{"formula": "Cu2SiSe3", "sg": "Cmc21", "case": "(100) surface, 11.5 Å film", "xc": "DFT-LDA", "EA [eV]": 3.85}
{"formula": "HfZrPtSe6", "sg": "Cm", "case": "sheet, 1 layer", "xc": "r²SCAN+rVV10", "EA [eV]": 4.73}